Computed values

* gaseous Sn(OEt)4⁺, doublet, rearranged, cation of: tetraethoxotin: ωB97X-D3(BJ) Hirshfeld partial charge on tin 0.82 e, Hirshfeld spin density on Sn 0.03